| compound | symmetry | case | method | remark | result |
|---|---|---|---|---|---|
| CSeZr2 | R-3m | Pb on the Zr site, 1 in every 14 substituted | AM05 | - | DOS within ~0.4 eV of E_F 0.298 states/eV per atom |
| NbSi3C4 | P3m1 | - | PBE | - | DOS within ~0.4 eV of E_F 0.310 states/eV per atom |
| Ta2MoReS8 | Cm | - | vdW-DF | doubtful | DOS within ~0.4 eV of E_F 0.245 states/eV per atom |
| NiPtSi2 | P4mm | neutral Ni-on-Pt antisite defect, simulation box of 32 atoms | LDA | - | DOS within ~0.4 eV of E_F 0.263 states/eV per atom |
| Nb2W3 | I4/mmm | neutral W vacancy (next to 8 W), 25-atom cell | PBEsol | - | DOS within ~0.4 eV of E_F 0.742 states/eV per atom |
| MgSc | R-3m | - | PBEsol | - | DOS within ~0.4 eV of E_F 1.077 states/eV per atom |
| hcp Zn | P6_3/mmc | (10-10) slab, 6.8 Å thin film | PBE | doubtful | DOS within ~0.4 eV of E_F 0.338 states/eV per atom |
| SSe2TeTi2 | P3m1 | - | PBEsol | - | DOS within ~0.4 eV of E_F 0.628 states/eV per atom |
| C2GeSi5Sn2 | Imm2 | - | PBE | doubtful | DOS within ~0.4 eV of E_F 0.223 states/eV per atom |
| Ni7Pt | Fm-3m | Au substituting for Ni (next to 12 Ni), 14.3% Au | WC | - | DOS within ~0.4 eV of E_F 1.524 states/eV per atom; near-E_F spin polarization -59.30 %; net spin magnetisation per cell 3.943 μB; highest spin magnetic moment among all atomic sites 0.639 μB |
| C2NbTi | P4/mmm | neutral C vacancy (next to 4 Nb and 2 Ti), simulation box of 32 atoms | PBEsol | - | DOS within ~0.4 eV of E_F 0.288 states/eV per atom |
| ZrTa4C5 | R-3m | - | r2SCAN | - | DOS within ~0.4 eV of E_F 0.272 states/eV per atom |
| SiTiY | P4/nmm | vanadium on the Ti site, x_V = 25% | rev-vdW-DF2 | - | DOS within ~0.4 eV of E_F 1.039 states/eV per atom |
| W3MoSi8 | Cmmm | - | vdW-DF-C09 | - | DOS within ~0.4 eV of E_F 0.128 states/eV per atom |
| La2C3 | I-43d | neutral La vacancy, 40-atom cell | PBE | - | DOS within ~0.4 eV of E_F 0.509 states/eV per atom |
| Cd4Mg2S3Se3 | P-3m1 | As substituting for S (next to 6 Mg), 1 in 9 | vdW-DF-C09 | doubtful | DOS within ~0.4 eV of E_F 0.180 states/eV per atom |
| 2H-NbSe2 | - | neutral Se vacancy, simulation box of 24 atoms | PBE+D3(BJ) | doubtful | DOS within ~0.4 eV of E_F 0.564 states/eV per atom |
| IrSi4Ti3 | Pm | neutral Si-on-Ir antisite defect, simulation box of 32 atoms | PBEsol | - | DOS within ~0.4 eV of E_F 0.559 states/eV per atom |
| BaPb | P2_1/m | - | r2SCAN | - | DOS within ~0.4 eV of E_F 0.408 states/eV per atom |
| AgGa2Ta | Fmmm | - | PBE | - | DOS within ~0.4 eV of E_F 0.849 states/eV per atom |
| Co2NiSi6 | P-3m1 | - | AM05 | - | DOS within ~0.4 eV of E_F 0.240 states/eV per atom |
| Al6As | R-3m | Ge substituting for Al (next to 5 Al and 1 As), 8.33% Ge | PBE | doubtful: the average over energy may be far from the value at the Fermi level itself, and can even change the other way | DOS within ~0.4 eV of E_F 0.259 states/eV per atom |
| SnGe3 | P3m1 | - | r2SCAN | - | DOS within ~0.4 eV of E_F 0.076 states/eV per atom |
| beta-TiCl3 | P63/mcm | - | PBE | doubtful | DOS within ~0.4 eV of E_F 0.462 states/eV per atom |
| CdMg | Pmma | Hg on the Cd site, 1 in every 16 substituted | PBE | doubtful | DOS within ~0.4 eV of E_F 0.302 states/eV per atom |
| tetragonal Si2W | I4/mmm | Mo on the W site, doped at 1 in 9, biaxially strained by -1.2% in the (001) plane | TPSS | - | DOS within ~0.4 eV of E_F 0.134 states/eV per atom |
| S3SeTi2 | P3m1 | - | PBE+D3(BJ) | - | DOS within ~0.4 eV of E_F 0.253 states/eV per atom |
| CuPd3 | I4/mmm | neutral Pd-on-Cu antisite defect, simulation box of 32 atoms | PBEsol | doubtful | DOS within ~0.4 eV of E_F 1.120 states/eV per atom |
| TaGe2 | P6222 | - | PBE | - | DOS within ~0.4 eV of E_F 0.335 states/eV per atom |
| WMoC | I-4m2 | neutral W vacancy, 30-atom cell | PBE | - | DOS within ~0.4 eV of E_F 0.499 states/eV per atom |
| LiCoAs | P4/nmm | - | MS2 | - | DOS within ~0.4 eV of E_F 0.486 states/eV per atom |
| ZrTi3N4 | Pm-3m | Pb substituting for Zr, 1 in 4 | rev-vdW-DF2 | - | DOS within ~0.4 eV of E_F 0.417 states/eV per atom |